| Compound | Symmetry | Functional | Mean distance from Rb to its 5 nearest neighbours [Å] |
|---|---|---|---|
| CsFrH$_4$Pt$_2$Rb$_2$ | Amm2 | DFT-HSE06 | 3.122 |